Relaxed structures from a DFT study of Re on Sc's site in ScAl7N8 (Cm)

They can include metastable forms and reference structures, such as a clean host or a free molecule. Learned potentials proposed many of the starting structures, and made any amorphous part.

A periodic cell (Al28N32ReSc3, charge -2), relaxed in DD-RSH-CAM with forces of up to 0.12 eV/Å left:
64
Lattice="-5.0116 6.3218 5.4805 5.0116 6.3218 -5.4805 -5.0257 6.3218 -5.484" pbc="T T T"
Al 0.011 11.087 -8.281
N -0.629 9.493 -7.426
Al -2.511 9.476 -7.325
Al -2.446 12.623 -7.279
N -0.531 12.623 -7.252
Al -2.511 15.77 -7.324
Re -4.312 6.301 -5.465
N 2.033 9.435 -5.468
Sc -0.028 9.493 -5.467
Sc -5.042 12.623 -5.457
N -2.972 12.623 -5.453
Al -0.175 6.302 -5.446
N 1.811 6.301 -5.45
Al -4.989 9.332 -5.447
N -3.011 9.514 -5.45
N -3.011 15.732 -5.449
Al -4.989 15.914 -5.448
Al 2.53 7.826 -4.551
N -5.657 7.849 -4.533
Al -2.489 7.942 -4.477
N -5.591 10.901 -4.521
Al -2.457 11.082 -4.498
Al -2.457 14.164 -4.498
N -5.591 14.345 -4.521
N -5.657 17.397 -4.533
N -0.598 7.854 -4.446
N -0.574 11.151 -4.423
Al -5.001 7.837 -2.8
Al -4.993 10.997 -2.751
Al -4.992 14.25 -2.751
N -3.078 4.677 -2.66
Al 0.028 4.725 -2.706
N 1.928 4.749 -2.699
N -3.078 7.926 -2.66
Al 0.028 7.878 -2.706
N 1.928 7.854 -2.699
N -3.09 11.031 -2.705
N -3.09 14.215 -2.704
Al 0.025 11.115 -2.609
N -0.626 6.301 -1.911
N -5.64 9.431 -1.945
Al -7.461 12.623 -1.942
N -5.547 12.623 -1.914
Al -2.439 3.116 -1.788
N -0.526 3.133 -1.797
Al -2.514 6.301 -1.833
Al -2.439 9.487 -1.789
N -0.526 9.47 -1.798
Al -2.53 12.623 -1.753
N -0.675 12.623 -1.774
N -3.008 6.302 0.033
Sc -5.04 9.431 0.013
N -2.979 9.49 0.012
N -7.489 12.624 -0.032
Al -4.973 6.301 0.08
Al -2.447 4.663 0.931
Al -2.448 7.94 0.93
Al -2.481 11.099 0.929
Al -7.501 10.983 1.003
N -5.609 11.071 1.034
N -5.585 7.774 1.057
N -3.063 4.701 2.716
N -3.064 7.901 2.715
Al -4.987 7.81 2.872

A periodic cell (Al28N32ReSc3, charge -3, net moment 1 μB), relaxed in DD-RSH-CAM:
64
Lattice="-5.0116 6.3218 5.4805 5.0116 6.3218 -5.4805 -5.0257 6.3218 -5.484" pbc="T T T"
Al 0.029 11.119 -8.316
Al -2.503 9.506 -7.35
N -0.624 9.516 -7.448
Al -2.449 12.647 -7.292
N -0.536 12.642 -7.263
Al -2.514 15.796 -7.339
Re -4.365 6.337 -5.489
Al -0.253 6.316 -5.468
N 1.772 6.319 -5.469
Al -4.969 9.301 -5.477
N -2.989 9.54 -5.47
Sc -0.046 9.512 -5.486
N 2.014 9.453 -5.48
N -2.971 12.65 -5.463
N -3.008 15.768 -5.466
Al -4.99 15.943 -5.461
Al 2.496 7.839 -4.567
N -5.594 10.898 -4.552
N -5.589 14.359 -4.557
N -5.699 7.867 -4.537
Al -2.507 7.927 -4.519
N -0.598 7.884 -4.45
Al -2.456 11.103 -4.514
Al -2.455 14.198 -4.507
N -5.702 17.374 -4.525
N -0.574 11.173 -4.445
Al -4.997 7.84 -2.829
Al -5.009 11.012 -2.78
Al -5.006 14.27 -2.779
N -3.065 4.695 -2.654
Al 0.016 4.738 -2.716
N 1.915 4.778 -2.708
N -3.075 7.946 -2.678
Al 0.017 7.903 -2.716
N 1.914 7.876 -2.706
N -3.107 11.045 -2.731
N -3.106 14.243 -2.724
Al 0.018 11.144 -2.624
N -5.646 9.444 -1.969
N -5.551 12.641 -1.965
N -0.629 6.323 -1.921
Al -7.5 12.676 -1.916
Al -2.441 3.132 -1.799
N -0.533 3.149 -1.808
Al -2.516 6.322 -1.846
Al -2.448 9.51 -1.812
N -0.534 9.495 -1.812
Al -2.569 12.643 -1.775
N -0.736 12.637 -1.845
N -7.424 12.641 -0.058
N -3.01 6.321 0.018
Sc -0.017 6.307 0.015
Sc -5.059 9.451 -0.001
N -2.996 9.508 -0.017
Al -4.976 6.327 0.068
Al -2.451 4.677 0.917
Al -2.446 7.967 0.9
Al -2.51 11.118 0.91
N -5.582 7.796 1.048
Al -7.536 11.071 0.981
N -5.611 11.075 1.033
N -3.068 4.727 2.703
N -3.042 7.948 2.673
Al -4.961 7.814 2.896

A periodic cell (Al28N32ReSc3, charge -4, net moment 2 μB), relaxed in DD-RSH-CAM with forces of up to 0.15 eV/Å left:
64
Lattice="-5.0116 6.3218 5.4805 5.0116 6.3218 -5.4805 -5.0257 6.3218 -5.484" pbc="T T T"
Al 0.023 11.129 -8.315
N -0.618 9.521 -7.452
Al -2.494 9.503 -7.351
Al -2.447 12.645 -7.285
N -0.534 12.642 -7.247
Al -0.296 6.32 -5.468
N 1.747 6.321 -5.467
Al -4.939 9.249 -5.486
Sc -0.076 9.52 -5.475
N 1.99 9.456 -5.501
N -2.946 9.56 -5.474
Sc -5.035 12.635 -5.466
N -2.962 12.648 -5.454
N -2.967 15.744 -5.469
Al -4.956 16.001 -5.481
Al 2.463 7.847 -4.565
Al -2.544 7.889 -4.551
N -5.573 10.89 -4.575
N -5.575 14.381 -4.575
N -5.754 7.904 -4.5
Al -2.434 11.107 -4.499
Al -2.435 14.189 -4.498
N -5.731 17.379 -4.511
N -0.595 7.893 -4.439
N -0.552 11.182 -4.414
Al -4.988 7.834 -2.837
Al -5.018 11.007 -2.793
Al -5.016 14.275 -2.792
N -3.069 4.703 -2.679
Al 0.011 4.733 -2.71
N 1.91 4.778 -2.7
N -3.066 7.945 -2.673
Al 0.006 7.908 -2.71
N 1.903 7.87 -2.694
N -3.12 11.039 -2.733
N -3.119 14.249 -2.732
Al 0.059 11.165 -2.554
N -5.632 9.442 -1.964
N -5.549 12.642 -1.99
Al -2.513 6.323 -1.855
N -0.628 6.32 -1.916
Al -7.508 9.465 -1.866
Al -7.529 12.646 -1.897
N -0.796 12.64 -1.853
Al -2.449 3.136 -1.811
N -0.541 3.15 -1.809
Al -2.447 9.511 -1.813
N -0.538 9.496 -1.81
Al -2.61 12.644 -1.776
N -7.367 12.635 -0.061
N -2.996 6.32 0.012
Sc -5.071 9.445 0.008
N -3.008 9.512 -0.02
Re -9.418 12.663 -0.031
Al -4.96 6.324 0.089
Al -2.431 4.661 0.896
Al -2.431 7.976 0.893
Al -7.541 11.074 0.937
Al -2.533 11.122 0.912
N -5.601 11.069 1.042
N -5.564 7.789 1.068
N -3.032 4.699 2.671
N -3.024 7.948 2.665
Al -4.944 7.799 2.943

A periodic cell (Al28N32ReSc3, net moment 2 μB), relaxed in DD-RSH-CAM:
64
Lattice="-5.0116 6.3218 5.4805 5.0116 6.3218 -5.4805 -5.0257 6.3218 -5.484" pbc="T T T"
Al 0.059 11.068 -8.186
N -0.617 9.494 -7.411
Al -2.501 9.489 -7.322
Al -2.43 12.643 -7.298
N -0.515 12.643 -7.27
Al 0.044 6.321 -5.451
N 2.052 6.321 -5.476
Al -4.961 9.436 -5.451
N -3.02 9.478 -5.466
Sc 0.001 9.463 -5.481
N 2.078 9.465 -5.475
Sc -5.013 12.643 -5.47
N -2.945 12.643 -5.472
N -3.02 15.808 -5.466
Al -4.96 15.851 -5.45
N -0.599 7.796 -4.498
Al -2.507 7.865 -4.546
Al 2.593 7.917 -4.519
N -5.583 10.947 -4.506
Al -2.453 11.07 -4.54
N -0.566 11.135 -4.497
Al -2.453 14.216 -4.54
N -5.583 14.339 -4.506
N -5.558 7.939 -4.444
N -5.558 17.348 -4.444
Al 0.076 11.039 -2.751
N -3.053 4.731 -2.708
Al 0.031 4.77 -2.734
N 1.944 4.759 -2.722
Al -4.953 7.897 -2.705
N -3.053 7.912 -2.708
Al 0.031 7.873 -2.734
N 1.944 7.884 -2.722
Al -4.992 11.027 -2.742
N -3.08 11.043 -2.732
N -3.08 14.244 -2.732
Al -4.992 14.26 -2.742
N -0.631 12.643 -2.053
N -0.604 6.321 -1.915
N -5.628 9.471 -1.93
Al -2.55 12.643 -1.883
Al -2.42 3.158 -1.821
N -0.508 3.163 -1.822
Al -2.485 6.321 -1.832
Al -7.512 9.476 -1.842
Al -2.42 9.484 -1.821
N -0.508 9.48 -1.822
Al -7.476 12.643 -1.812
N -5.536 12.643 -1.819
Re -0.188 12.643 -0.196
Al -4.967 6.321 0.049
N -3.006 6.322 0.027
Sc -5.01 9.502 0
N -2.933 9.5 0.006
N -8.079 12.643 -0.01
Al -2.436 4.716 0.938
Al -2.436 7.927 0.938
Al -7.518 11.1 0.935
N -5.577 7.83 0.983
Al -2.419 11.048 0.961
N -5.611 11.169 0.983
N -3.043 4.746 2.747
Al -4.936 7.926 2.73
N -3.043 7.896 2.747

A periodic cell (Al28N32ReSc3, charge -2, net moment 2 μB), relaxed in DD-RSH-CAM with forces of up to 0.16 eV/Å left:
64
Lattice="-5.0116 6.3218 5.4805 5.0116 6.3218 -5.4805 -5.0257 6.3218 -5.484" pbc="T T T"
Al 0.021 11.095 -8.296
N -0.591 9.501 -7.48
Al -2.467 9.521 -7.382
Al -2.45 12.655 -7.301
N -0.534 12.636 -7.238
Al -4.888 9.316 -5.548
Sc -0.122 9.509 -5.502
N 1.975 9.472 -5.502
N -2.86 9.608 -5.523
N -2.957 12.671 -5.471
N -3.033 15.783 -5.464
Al -4.999 15.852 -5.461
Re -4.877 6.814 -5.431
Al -2.601 7.886 -4.65
N -0.63 7.816 -4.519
Al 2.398 7.894 -4.527
N -5.563 10.892 -4.54
Al -2.423 11.131 -4.529
Al -2.438 14.213 -4.518
N -5.577 14.301 -4.537
N -5.603 17.325 -4.541
N -0.549 11.184 -4.447
N -5.828 8.015 -4.302
Al 0.018 4.797 -2.77
N 1.94 4.789 -2.76
Al -4.984 11.014 -2.765
Al -4.97 14.249 -2.771
N -3.09 4.745 -2.749
Al -4.998 7.895 -2.674
N -3.086 7.929 -2.729
Al -0.027 7.891 -2.75
N 1.87 7.89 -2.691
N -3.072 11.058 -2.732
Al 0.057 11.078 -2.691
N -3.059 14.228 -2.719
N -0.561 3.257 -1.88
Al -2.515 6.328 -1.867
N -0.639 6.335 -1.941
N -5.631 9.485 -1.884
Al -7.445 12.635 -1.886
N -5.535 12.64 -1.891
N -0.584 12.585 -1.87
Al -2.457 3.182 -1.832
Al -7.523 9.473 -1.837
Al -2.436 9.49 -1.839
N -0.531 9.478 -1.832
Al -2.477 12.632 -1.808
N -7.879 12.558 -0.096
N -2.996 6.312 0.01
Sc -0.001 6.282 -0.012
Sc -5.007 9.477 0.049
N -2.944 9.491 -0.016
Al -5.057 12.647 -0.011
N -3.124 12.639 -0.006
Al -4.955 6.336 0.087
Al -2.435 4.669 0.915
Al -2.433 7.928 0.922
Al -7.505 11.066 0.913
Al -2.413 11.094 0.899
N -5.617 11.161 0.963
N -5.566 7.816 1.061
N -3.045 4.728 2.724
N -3.025 7.91 2.722
Al -4.942 7.883 2.934

A periodic cell (Al28N32ReSc3, charge -3, net moment 3 μB), relaxed in DD-RSH-CAM with forces of up to 0.12 eV/Å left:
64
Lattice="-5.0116 6.3218 5.4805 5.0116 6.3218 -5.4805 -5.0257 6.3218 -5.484" pbc="T T T"
Al 0.013 11.104 -8.278
N -0.621 9.499 -7.446
Al -2.503 9.498 -7.342
Al -2.458 12.647 -7.284
Al -2.513 15.796 -7.332
N -0.542 12.64 -7.244
Al -0.254 6.319 -5.476
N 1.785 6.317 -5.476
Al -4.943 9.241 -5.468
Sc -0.077 9.498 -5.477
N 1.993 9.457 -5.489
N -2.957 9.56 -5.479
Sc -5.042 12.625 -5.462
N -2.97 12.655 -5.454
N -3.008 15.769 -5.467
Al -4.985 15.967 -5.459
Re -4.491 6.395 -5.435
Al -2.568 7.878 -4.585
N -5.577 10.883 -4.555
N -5.583 14.366 -4.554
Al 2.451 7.848 -4.546
Al -2.441 11.105 -4.517
Al -2.448 14.206 -4.516
N -5.72 17.375 -4.483
N -5.769 7.904 -4.446
N -0.618 7.865 -4.448
N -0.561 11.174 -4.446
Al -5.003 7.862 -2.784
Al -4.977 11.002 -2.79
Al -4.974 14.274 -2.789
N -3.079 4.712 -2.688
Al 0.004 4.743 -2.71
N 1.905 4.773 -2.7
N -3.078 7.939 -2.679
Al -0.007 7.896 -2.712
N 1.889 7.878 -2.686
N -3.078 11.044 -2.727
N -3.077 14.246 -2.726
Al 0.034 11.124 -2.641
Al -7.399 12.642 -1.97
N -5.495 12.64 -1.992
N -0.638 6.319 -1.909
N -5.641 9.465 -1.944
N -0.675 12.637 -1.874
Al -2.446 3.149 -1.807
N -0.538 3.149 -1.808
Al -2.521 6.324 -1.849
Al -2.443 9.498 -1.813
N -0.535 9.499 -1.809
Al -2.532 12.643 -1.778
N -7.435 12.625 -0.161
N -3.001 6.317 0.022
Sc -5.056 9.471 0.011
N -2.992 9.506 -0.007
Al -4.965 6.325 0.074
Al -2.437 4.664 0.909
Al -2.439 7.963 0.908
Al -7.554 11.095 0.916
Al -2.524 11.119 0.925
N -5.576 7.804 1.036
N -5.62 11.094 1.037
N -3.056 4.728 2.701
N -3.048 7.914 2.696
Al -4.972 7.841 2.861

A periodic cell (Al28N32ReSc3, charge -1, net moment 1 μB), relaxed in DD-RSH-CAM with forces of up to 0.11 eV/Å left:
64
Lattice="-5.0116 6.3218 5.4805 5.0116 6.3218 -5.4805 -5.0257 6.3218 -5.484" pbc="T T T"
Al 0.02 11.082 -8.209
N -0.635 9.506 -7.411
Al -2.511 9.508 -7.328
Al -2.448 12.648 -7.286
Al -2.526 15.798 -7.313
N -0.538 12.645 -7.246
N 1.895 6.325 -5.458
Al -4.989 9.358 -5.48
N -3.033 9.478 -5.465
Sc -0.018 9.459 -5.483
N 2.056 9.452 -5.464
Sc -5.038 12.632 -5.466
N -2.966 12.643 -5.459
N -3.033 15.802 -5.455
N -2.977 6.304 -5.411
Al -0.042 6.318 -5.444
Al -4.986 15.903 -5.45
N -0.625 7.811 -4.481
N -5.592 7.87 -4.477
Al -2.515 7.874 -4.522
Al 2.561 7.872 -4.528
N -5.604 10.92 -4.52
Al -2.481 11.067 -4.53
N -0.586 11.127 -4.495
Al -2.47 14.21 -4.514
N -5.589 14.348 -4.528
N -5.554 17.398 -4.468
Al -5.04 14.264 -2.75
N -3.089 4.729 -2.685
Al 0.018 4.783 -2.736
N 1.934 4.778 -2.722
Al -5.004 7.877 -2.728
N -3.098 7.914 -2.699
Al 0.011 7.871 -2.728
N 1.924 7.883 -2.713
Al -5.045 11.018 -2.748
N -3.135 11.031 -2.732
Al 0.032 11.013 -2.737
N -3.127 14.248 -2.719
N -0.794 12.603 -2.092
N -0.631 6.327 -1.913
N -5.659 9.456 -1.929
Al -2.452 3.162 -1.812
N -0.548 3.214 -1.835
Al -2.515 6.322 -1.828
Al -2.457 9.484 -1.819
N -0.545 9.454 -1.826
N -5.585 12.644 -1.833
Al -2.667 12.634 -1.836
Al -7.565 12.675 -1.783
N -3.02 6.325 0.035
Sc -5.025 9.493 0.009
N -2.947 9.521 0.005
Al -4.986 6.325 0.069
Al -2.453 4.705 0.943
Al -2.438 7.95 0.927
Al -2.408 11.102 0.941
N -5.584 7.829 1.022
Al -7.528 11.078 0.975
N -5.632 11.148 0.995
N -3.077 4.743 2.749
N -3.027 7.94 2.715
Al -4.931 7.943 2.802
Re -5.028 6.394 5.048

A periodic cell (Al28N32ReSc3, charge -1, net moment 3 μB), relaxed in DD-RSH-CAM:
64
Lattice="-5.0116 6.3218 5.4805 5.0116 6.3218 -5.4805 -5.0257 6.3218 -5.484" pbc="T T T"
Al -0.007 11.077 -8.235
N -0.645 9.499 -7.42
Al -2.526 9.491 -7.327
Al -2.456 12.644 -7.288
N -0.545 12.642 -7.262
Al -2.528 15.8 -7.317
Al -0.024 6.324 -5.451
N 1.915 6.325 -5.465
Al -4.994 9.38 -5.472
N -3.032 9.489 -5.462
Sc -0.019 9.479 -5.486
N 2.052 9.457 -5.473
N -2.974 12.644 -5.464
N -3.038 15.806 -5.456
Al -5.002 15.899 -5.465
N -2.894 6.335 -5.424
N -0.601 7.822 -4.486
N -5.6 7.93 -4.456
Al -2.483 7.909 -4.512
Al 2.56 7.88 -4.526
N -5.606 10.939 -4.521
Al -2.477 11.076 -4.528
N -0.587 11.135 -4.485
Al -2.477 14.21 -4.523
N -5.604 14.342 -4.524
N -5.622 17.36 -4.492
Al -5.034 11.023 -2.75
Al -5.03 14.261 -2.754
N -3.106 4.729 -2.71
Al 0.009 4.769 -2.731
N 1.918 4.766 -2.715
Al -5.009 7.893 -2.723
N -3.098 7.916 -2.705
Al 0.012 7.876 -2.728
N 1.921 7.881 -2.71
N -3.129 11.033 -2.73
Al 0.026 11.049 -2.702
N -3.121 14.244 -2.725
N -0.756 12.607 -2.041
N -0.642 6.323 -1.923
N -5.66 9.468 -1.922
Al -2.461 3.16 -1.82
N -0.557 3.188 -1.835
Al -2.526 6.32 -1.836
Al -2.461 9.484 -1.819
N -0.552 9.459 -1.829
N -5.574 12.645 -1.84
Al -2.618 12.633 -1.841
Al -7.518 12.652 -1.812
N -3.031 6.32 0.025
Sc -0.02 6.317 0.01
Sc -5.037 9.485 0.013
N -2.969 9.504 0.002
Al -4.995 6.321 0.063
Al -2.456 4.704 0.938
Al -2.457 7.938 0.932
Al -2.453 11.084 0.943
N -5.6 7.82 1.012
Al -7.508 11.072 0.964
N -5.622 11.153 0.993
N -3.071 4.741 2.742
N -3.064 7.909 2.731
Al -4.982 7.891 2.808
Re -4.876 6.389 5.173

A periodic cell (Al28N32ReSc3, charge -1, net moment 5 μB), relaxed in DD-RSH-CAM with forces of up to 0.11 eV/Å left:
64
Lattice="-5.0116 6.3218 5.4805 5.0116 6.3218 -5.4805 -5.0257 6.3218 -5.484" pbc="T T T"
Al -0.001 11.068 -8.241
N -0.65 9.495 -7.418
Al -2.532 9.483 -7.326
Al -2.461 12.643 -7.299
N -0.549 12.644 -7.286
Al -2.531 15.804 -7.327
N -2.766 6.322 -5.464
N 1.884 6.322 -5.465
Al -5.005 9.433 -5.463
N -3.04 9.488 -5.461
Sc -0.028 9.495 -5.484
N 2.033 9.478 -5.487
N -2.978 12.643 -5.472
N -3.039 15.8 -5.462
Al -5.004 15.857 -5.463
Al -0.047 6.322 -5.449
N -0.585 7.838 -4.481
Al -2.467 7.901 -4.523
Al 2.521 7.89 -4.549
N -5.664 7.995 -4.482
N -5.614 10.961 -4.515
Al -2.479 11.081 -4.525
N -0.595 11.152 -4.479
Al -2.48 14.206 -4.525
N -5.616 14.328 -4.517
N -5.661 17.296 -4.484
Al -5.012 7.899 -2.759
Al -5.017 14.261 -2.751
N -3.097 4.728 -2.72
Al 0.015 4.759 -2.726
N 1.918 4.759 -2.714
N -3.098 7.918 -2.72
Al 0.014 7.884 -2.726
N 1.917 7.885 -2.714
Al -5.016 11.028 -2.749
N -3.116 11.039 -2.727
Al 0.01 11.097 -2.69
N -3.117 14.249 -2.727
N -0.735 12.644 -1.981
N -0.644 6.322 -1.926
N -5.661 9.472 -1.936
N -5.551 12.645 -1.856
Al -2.46 3.159 -1.825
N -0.549 3.168 -1.826
Al -2.53 6.323 -1.844
Al -2.459 9.486 -1.824
N -0.548 9.476 -1.826
Al -7.463 12.643 -1.836
Al -2.577 12.645 -1.824
Re -9.864 12.645 -0.09
Al -5.002 6.322 0.046
N -3.041 6.322 0.018
Sc -0.021 6.323 0.004
Sc -5.037 9.471 -0.002
N -2.977 9.489 -0.005
Al -2.471 4.713 0.937
Al -2.472 7.93 0.937
Al -2.488 11.078 0.931
N -5.607 7.814 1.001
Al -7.478 11.065 0.957
N -5.596 11.128 1
N -3.081 4.753 2.744
N -3.08 7.889 2.745
Al -5.001 7.869 2.79

A periodic cell (Al28N32ReSc3, charge +1, net moment 3 μB), relaxed in DD-RSH-CAM with forces of up to 0.23 eV/Å left:
64
Lattice="-5.0116 6.3218 5.4805 5.0116 6.3218 -5.4805 -5.0257 6.3218 -5.484" pbc="T T T"
Al 0.05 11.074 -8.186
N -0.614 9.502 -7.424
Al -2.499 9.49 -7.328
Al -2.435 12.644 -7.296
N -0.518 12.644 -7.278
Al 0.04 6.321 -5.456
N 2.019 6.322 -5.476
Al -4.967 9.475 -5.464
N -3.027 9.477 -5.469
Sc -0.004 9.475 -5.486
N 2.075 9.463 -5.476
Sc -5.024 12.643 -5.474
N -2.958 12.644 -5.477
Al -4.967 15.812 -5.464
N -3.027 15.81 -5.469
N -0.601 7.799 -4.504
N -5.57 7.907 -4.484
Al -2.483 7.896 -4.53
Al 2.545 7.909 -4.524
N -5.59 10.947 -4.499
Al -2.459 11.079 -4.539
N -0.573 11.144 -4.493
Al -2.459 14.208 -4.539
N -5.589 14.34 -4.499
N -5.571 17.38 -4.485
Al 0.068 11.047 -2.756
N -3.062 4.729 -2.717
Al 0.031 4.768 -2.736
N 1.945 4.759 -2.725
Al -4.96 7.891 -2.706
N -3.061 7.914 -2.717
Al 0.031 7.874 -2.736
N 1.945 7.885 -2.725
Al -4.98 11.027 -2.74
N -3.066 11.051 -2.724
N -3.066 14.236 -2.725
Al -4.98 14.26 -2.74
N -0.607 6.321 -1.924
N -5.625 9.463 -1.943
Al -7.447 12.643 -1.859
Al -2.534 12.643 -1.863
N -0.58 12.643 -1.947
Al -2.421 3.155 -1.822
N -0.506 3.155 -1.823
Al -2.488 6.321 -1.834
Al -7.509 9.475 -1.847
Al -2.421 9.488 -1.822
N -0.505 9.487 -1.823
N -5.533 12.643 -1.825
Re -0.04 12.642 -0.073
Al -4.968 6.321 0.046
N -3.006 6.321 0.024
Sc -5.016 9.49 -0.005
N -2.937 9.501 0.005
N -8.072 12.644 -0.029
Al -2.445 4.714 0.938
Al -2.445 7.929 0.938
N -5.584 7.82 0.988
Al -7.495 11.069 0.95
Al -2.468 11.056 0.957
N -5.613 11.165 0.976
Al -4.943 7.918 2.724
N -3.051 4.748 2.752
N -3.05 7.895 2.752

A periodic cell (Al28N32ReSc3, charge +1, net moment 1 μB), relaxed in DD-RSH-CAM with forces of up to 0.15 eV/Å left:
64
Lattice="-5.0116 6.3218 5.4805 5.0116 6.3218 -5.4805 -5.0257 6.3218 -5.484" pbc="T T T"
Al 0.07 11.06 -8.19
N -0.616 9.505 -7.428
Al -2.499 9.491 -7.331
Al -2.434 12.643 -7.307
N -0.512 12.643 -7.292
N -3.098 6.322 -5.479
Al 0.049 6.322 -5.455
N 2.051 6.321 -5.47
Al -4.944 9.487 -5.468
N -3.011 9.485 -5.47
Sc -0.015 9.478 -5.487
N 2.063 9.473 -5.478
Sc -5.017 12.643 -5.477
N -2.949 12.643 -5.483
Al -4.944 15.798 -5.468
N -3.011 15.802 -5.47
N -0.593 7.799 -4.506
N -5.56 7.944 -4.506
Al -2.49 7.88 -4.545
Al 2.554 7.929 -4.527
N -5.585 10.951 -4.503
Al -2.456 11.083 -4.536
N -0.571 11.152 -4.481
Al -2.456 14.203 -4.537
N -5.586 14.335 -4.502
N -5.56 17.342 -4.505
Al 0.077 11.035 -2.751
N -3.052 4.728 -2.72
Al 0.031 4.77 -2.737
N 1.946 4.757 -2.731
Al -4.942 7.905 -2.711
N -3.052 7.915 -2.719
Al 0.031 7.873 -2.737
N 1.946 7.886 -2.731
Al -4.99 11.031 -2.737
N -3.071 11.051 -2.723
N -3.071 14.236 -2.723
Al -4.99 14.255 -2.737
N -0.606 6.322 -1.924
Al -7.511 9.474 -1.851
N -5.628 9.459 -1.948
Al -2.547 12.644 -1.864
N -0.586 12.644 -1.917
Al -2.423 3.159 -1.821
N -0.506 3.159 -1.819
Al -2.486 6.321 -1.836
Al -2.424 9.484 -1.821
N -0.507 9.485 -1.819
Al -7.469 12.643 -1.819
N -5.541 12.643 -1.816
Re -0.167 12.64 -0.066
Al -4.962 6.322 0.044
N -3.005 6.321 0.024
Sc -5.026 9.486 -0.007
N -2.948 9.492 0.003
Al -2.443 4.719 0.94
Al -2.443 7.924 0.941
Al -7.501 11.086 0.935
N -5.582 7.813 0.999
Al -2.458 11.036 0.954
N -5.604 11.166 0.975
Al -4.935 7.93 2.729
N -3.049 4.75 2.755
N -3.049 7.893 2.755
